Calculated properties

compound & space group & functional & result \\
\hline
β1-NiZn & P4/mmm & r2SCAN & r2SCAN electron-phonon resistivity at 300 K in the lowest-resistivity direction 2.55 uOhm cm; resistivity ratio of the least conductive to the most conductive direction at the r2SCAN level 1.95; phonon-limited resistivity at 77 K from the Ziman formula (r2SCAN) 0.59 uOhm cm; phonon-limited (1/ρ)(dρ/dT) at T = 300 K from r2SCAN 0.36 % per K; Drude transport lifetime τtr at T = 300 K 31.0 fs; ħω_p (r²SCAN) 6.47 eV \\
Hf4Al3 & P6/mmm & r2SCAN & r2SCAN electron-phonon resistivity at 300 K in the lowest-resistivity direction 12.88 uOhm cm; resistivity ratio of the least conductive to the most conductive direction at the r2SCAN level 2.41; phonon-limited electrical resistivity at 77 K from the Ziman formula 3.42 uOhm cm; phonon-limited (1/ρ)(dρ/dT) at T = 300 K from r2SCAN 0.363 % per K; Drude momentum relaxation time at T = 300 K calculated with r²SCAN 18.9 fs; ħω_p (r²SCAN) 3.50 eV \\
HfRh2Be & Fm-3m & r2SCAN & r2SCAN electron-phonon resistivity at 300 K in the lowest-resistivity direction 13.79 uOhm cm \\
SrPdSi3 & I4mm & r2SCAN & r2SCAN electron-phonon resistivity at 300 K in the lowest-resistivity direction 18.73 uOhm cm; resistivity ratio of the least conductive to the most conductive direction at the r2SCAN level 2.03; phonon-limited electrical resistivity at 77 K from the Ziman formula 2.89 uOhm cm; phonon-limited (1/ρ)(dρ/dT) at T = 300 K from r2SCAN 0.38 % per K; Drude momentum relaxation time at T = 300 K calculated with r²SCAN 7.9 fs; ħω_p (r²SCAN) 5.26 eV \\